harmonic transition-state theory on optB88-vdW//rev-vdW-DF2 gives the reaction Si2H6* → 2 SiH3* on Rh(111) precovered with 1.3 hfac per nm² (1.57 nm² cell, hfac: hexafluoroacetylacetonate) (remark: the same calculation in rev-vdW-DF2 missed its lab check on clean surfaces' barriers; it may split as it lands; the path may rise further; only an estimate, as no saddle converged; further bonds break past the saddle) a log10 k_fwd (s⁻¹) at 200 °C of 10.4, a log10 k_fwd (s⁻¹) at 300 °C of 10.6 and a log10 k_fwd (s⁻¹) at 400 °C of 10.6.
RPBE gives a germanium dangling bond with two Si back-bonds and one Ge back-bond near the SiO2/Si0.5Ge0.5(001) interface, Si0.5Ge0.5 relaxed (0.9 Å into the Si0.5Ge0.5 from interface 1, total charge 0, reaction: Ge• + H2S → Ge-SH + H) (remark: one path at one site in one model; the released atom ends up bonded, not free; the top is that of the reactants' approach, before the bond breaks; not checked against measurements) a forward barrier height of 0.61 eV and a reverse activation energy of 0.28 eV.